Within PW91, the (001) face of orthorhombic SrNiO2 [Cmcm] (7.4 Å slab) is found to have an electron affinity (EA) of 3.21 eV.